Calculated properties

DFT-r2SCAN predicts that the (O$_{\mathrm{i}}$ + Al$_{\mathrm{Si}}$) complex in 4H-carborundum (4H polytype, charge +1, Cs symmetry, atom: the defect's O, with 1 C, 1 Si and 1 Al as neighbours) has a single-atom (Einstein) wavenumber (stiffest axis, with all other atoms held) of 894 cm-1, a single-atom (Einstein) wavenumber (middle axis, with all other atoms held) of 570 cm-1 and a single-atom (Einstein) wavenumber (softest axis, with all other atoms held) of 296 cm-1.